First-principles data

B2 RuAl (space group No. 221) by r2SCAN => magnetization M 0.00 μ_B/atom
Sb2Po2Se (space group No. 164) by r2SCAN+D4 => magnetization M 0.00 μ_B/atom
β-SnSe by r2SCAN+rVV10 => magnetization M 0.00 μ_B/atom
Ga(HF2)F2 (space group No. 11) by r2SCAN+rVV10 => magnetization M 0.00 μ_B/atom